Computed values

HSE06 hybrid DFT gives Ba2(CN2)F2 [P-3m1] a calculated minimum direct band gap of 4.80 eV, a bandgap calculated with spin–orbit coupling (SOC) of 4.68 eV, a ρ_calc of 4.14 g/cc and a signed distance to the hull of all other phases (positive above) of 3 meV atom⁻¹.

HSE06 hybrid DFT predicts that SiAs4Se8 [F-43m] has a calculated minimum direct band gap of 1.75 eV and a bandgap calculated with spin–orbit coupling (SOC) of 0.98 eV.

HSE06 hybrid DFT gives the potassium copper oxide KCuO [I4/mmm] a calculated minimum direct band gap of 2.92 eV.

When La2Ti2O7 (P21) is measured, the density is 5.6 g/cm³. When La2Ti2O7 (monoclinic perovskite, P21) is measured, the band gap is 3.8 eV. HSE06 hybrid DFT gives La2Ti2O7 [Cmc21] a calculated minimum direct band gap of 4.71 eV, a bandgap calculated with spin–orbit coupling (SOC) of 4.54 eV, a ρ_calc of 5.80 g/cc and a signed distance to the hull of all other phases (positive above) of 8 meV atom⁻¹.

HSE06 hybrid DFT predicts that the lithium copper selenide LiCuSe2 [P21/c] has a calculated minimum direct band gap of 1.55 eV and a bandgap calculated with spin–orbit coupling (SOC) of 1.30 eV.

HSE06 hybrid DFT gives the sodium lutetium sulfide NaLuS2 [R-3m] a calculated minimum direct band gap of 4.34 eV.

HSE06 hybrid DFT predicts that Cs3Ca2I2Cl5 [I4/mmm] has a calculated minimum direct band gap of 5.51 eV and a bandgap calculated with spin–orbit coupling (SOC) of 5.17 eV.

HSE06 hybrid DFT predicts that the yttrium scandium nitride Y2ScN3 [P-3m1] has a calculated minimum direct band gap of 1.64 eV and a bandgap calculated with spin–orbit coupling (SOC) of 0.98 eV.